First-principles data

* rhombohedral Mg$_{2}$HfSiO$_{6}$ in R3, no. 146: MACE-MPA-0 (machine-learned potential) G$_{Hill}$ 87.67 GPa, polycrystalline Young's modulus (Hill) 219.7 GPa, c$_{11}$ 319.2 GPa, c$_{12}$ 116.8 GPa, c$_{13}$ 63.51 GPa, c$_{33}$ 236.1 GPa